Simulation summary

When tetragonal SiO2 (silica) (space group #141) is calculated with BLYP+D3(BJ), the energy relative to the P1 phase is -22.31 meV per atom.